Calculated properties

Compound & Space group & Method & Result \\
\hline
gold vanadium oxide AuV2O6 & C2/c, monoclinic & r²SCAN+U & heat of formation -1.74 eV/atom \\
rock-salt ytterbium monosulfide & - & DFT (r2SCAN) & stiffness coefficient c11 179 GPa; stiffness coefficient c12 12.1 GPa; stiffness coefficient c44 42.0 GPa \\
potassium sodium lead sulfide KNaPbS2 & C2/m, monoclinic & r²SCAN+rVV10 & theoretical band gap 1.92 eV \\
rubidium barium protactinium selenide RbBaPaSe4 & I4mm, tetragonal & r²SCAN+rVV10 & average volume per atom 35.2 Å3/atom \\
Li2CO3 & P63/mcm & r²SCAN shifted to the HSE06 gap & lowest photon energy with direct absorption coefficient α_dir ≥ 1 μm⁻¹ 7.36 eV; theoretical onset–gap separation (E_onset − E_gap) 1.58 eV; lowest photon energy with direct absorption coefficient α_dir ≥ 10 μm⁻¹ 7.58 eV; direct optical absorption coefficient α at λ = 589 nm 0.00 per μm; ideal solar conversion efficiency of a 0.5 micron thick PV cell without phonon-assisted absorption 0.0 % \\
Pt7Ga intermetallic & Fm-3m, cubic & DFT (r2SCAN) & stiffness coefficient c11 319 GPa; stiffness coefficient c12 223 GPa; stiffness coefficient c44 65.6 GPa \\
strontium palladium gallium oxide Sr3PdGa10O20 & C2/m, monoclinic & DFT (r2SCAN) & bulk-to-shear modulus ratio 2.13; longitudinal speed of sound 5.81 km/s; transverse wave speed c_T 3.12 km/s; mean acoustic wave velocity 3.49 km/s; T_Debye 443 K; minimum lattice thermal conductivity 1.2 W m-1 K-1 \\
Sc2PtAl3 & R-3m & DFT (r2SCAN) & resistivity × MFP, worst axis 14.0 ×10⁻¹⁶ Ω m² \\
copper sulfate (CuSO4) & P21/m, monoclinic & r²SCAN+U+rVV10 & electric field gradient (EFG) V_zz at copper nuclei -20.2 ×10²¹ V/m²; EFG asymmetry parameter η at the Cu site 0.40; Cu NQCC (absolute value) 107 MHz; max. NQR freq. (Cu) 55.0 MHz; electric field gradient (EFG) V_zz at sulfur nuclei 3.59 ×10²¹ V/m²; EFG asymmetry parameter η at the S site 0.16 \\
FeTeSe & Pmn21 & DFT (r2SCAN) & mean atoms-in-molecules (AIM) charge on Fe 0.82 e; mean atoms-in-molecules (AIM) charge on Te -0.18 e; mean atoms-in-molecules (AIM) charge on Se -0.64 e \\
Ca6As2PBr3 & C2/m, monoclinic & r²SCAN+rVV10 & average electron effective mass 0.47 m_e \\
La3GeS2 & P-3m1, trigonal & r²SCAN+rVV10 & DOS-weighted average of E − E_F over occupied Ge 4p states -1.05 eV; number of 3p electrons per sulfur atom in filled states 4.6; DOS-weighted average of E − E_F over occupied S 3p states -4.35 eV \\
Sr2PtAuIn4 & Amm2 & DFT (r2SCAN) & K_0 54 GPa \\
rubidium actinium tin sulfide RbAcSnS3 & P21/m, monoclinic & r²SCAN+rVV10 & occupied Sn 5s band centre relative to the VBM -5.77 eV; number of 5p electrons per tin atom in filled states 1.9; number of 3p electrons per sulfur atom in filled states 4.7; occupied S 3p band centre relative to the VBM -2.10 eV \\
dicesium neptunyl tetrachloride (Cs2NpO2Cl4) & C2/m, monoclinic & r²SCAN+U & mean atoms-in-molecules (AIM) charge on Cs 0.89 e; mean atoms-in-molecules (AIM) charge on Np 2.73 e; mean atoms-in-molecules (AIM) charge on O -0.88 e; mean atoms-in-molecules (AIM) charge on Cl -0.69 e \\
NbS4I & C2/c, monoclinic & hybrid DFT (HSE06) & theoretical band gap with SOC 0.00 eV \\